Task: estimate the ωB97M-V/C-PCM//B3LYP-D4 result for the H<sub>2</sub>O<sub>2</sub>-induced oxidation in water of the Cd–Te linkage in a Cd(OH)(H<sub>2</sub>O)<sub>2</sub>–TeH cluster representing CdTe (1 M etchant, +3 explicit H2O, multi-step oxidation) (remark: this method missed its lab check; a structure keeps a stray imaginary mode; includes the metal's uptake of water; the metal may hold too few waters).
Answer: Gibbs energy of the seventh transition state relative to the separated reactants (Cd-O forms and Cd-Te breaks, 25 °C) -156.6 kJ/mol and free energy of the product complex with respect to the isolated reactants at 25 °C -171.1 kJ mol⁻¹